Calculated properties

amorphous SiO2 with 4.1 OH per nm², reaction O-H* + Hf(OiPr)4 → O-Hf(OiPr)3* + iPrOH (Hf(OiPr)4 = tetraisopropoxohafnium) at a full inhibitor layer of bis(dimethylamino)dimethylsilane (bound by SiMe2(NMe2)2 + H* → SiC4H12N* + C2H7N; 2.1 per nm²), 1.45 nm² cell by rev-vdW-DF2//r²SCAN+rVV10 (remark: not checked against measurements; one patch of a glass that a learned potential made; the separated products may be too high; the slab has a lower form) -> overall energy change of reaction from isolated reactants to isolated products -0.10 eV
wurtzite CoO(0001) with 5.7 bridging OH per nm² (a model of native cobalt oxide), reaction Mo(NMe2)4 → Mo(NMe2)3* + NMe2* (with further changes of bonds; Mo(NMe2)4 = tetrakis(dimethylamido)molybdenum), lateral cell area: 1.40 nm² by optB88-vdW//r²SCAN+rVV10 (remark: not checked against measurements; other bonds change too; this method nearly closes the oxide's gap) -> ΔEr for forming the adsorbed products from the non-interacting reactants -2.87 eV